First-principles data

[r²SCAN+SOC] trigonal Hg3Zn5S6Se2 (space group P3m1), gallium atom occupying a mercury lattice site (site 3 of 3), 1 in 9 (remark: doubtful: it includes the strain energy of another functional's geometry): energy of substitution = -0.3 eV
[r2SCAN] (100) orthorhombic PdAg2 surface (space group Pnma), 11.5 Å film: mean density of states in a window of roughly ±0.2 eV centred on E_F = 0.276 states/eV per atom